Computed values

compound & space group & system & method & remark & result \\
\hline
ZrCu2 & P2_1/m & fixed ZrGe2 cell & DFT-PBEsol & - & softest optical mode frequency at q = 0 (negative if unstable) 42.19 cm⁻¹ \\
HgZn7S6Te2 & P3m1 & - & DFT (r2SCAN) & - & conduction-band effective mass 0.17 mₑ \\
Ba2CdIn & Immm & - & PET-MAD-S 1.6 (machine-learned potential) & - & volume per atom 38.3 Å^3/atom \\
Pb3Ge7 & R3m & - & DFT (r2SCAN) & - & DOS near E_F (about ±0.2 eV) 0.258 states/eV per atom \\
TiCu2Al & F-43m & on the lattice of TiCu2Ga & hybrid DFT (HSE06) & - & DOS near E_F (about ±0.2 eV) 0.443 states/eV per atom; average Fermi velocity 4.613 10⁵ m/s \\
Sn2SiGe3 & Cm & - & PBEsol+SOC & doubtful: it includes the strain energy of another functional's geometry & formation energy per atom 0.05 eV per atom \\
PtNiCuAl3 & P4mm & - & SCAN & doubtful: it includes the strain energy of another functional's geometry & formation energy per atom -0.78 eV per atom \\
ordered Si0.5Ge0.5 & P3m1 & at 3 GPa & GFN1-xTB (tight binding) & - & softest optical mode frequency at q = 0 (negative if unstable) 47.13 cm⁻¹ \\